We ran r2SCAN on neutral interstitial H in Sc3N2 in #164 (35-atom cell) and found that its max. displacement of host atoms is 0.017 angstrom.

When neutral interstitial He in Pb2Bi2S3Po2 in #164 (36-atom cell) is calculated with r2SCAN+rVV10, the max. displacement of host atoms is 0.126 angstrom.

We ran rev-vdW-DF2 on neutral interstitial Sn in SnPtS4 in #156 (24-atom cell) (remark: doubtful: the result may have an error that comes from the set-up or the analysis) and found that its max. displacement of host atoms is 2.890 angstrom.

We ran r2SCAN on neutral interstitial H in Y4RuIr2 in #166 (28-atom cell) and found that its max. displacement of host atoms is 0.073 angstrom.